Computed values

GGA-PBEsol run on L10 NbIr, +2% uniaxial strain parallel to [001] (remark: doubtful: two programs disagree under PBEsol) finished: index of refraction at 589 nm = 3.973, absorption index k at 589 nm = 3.446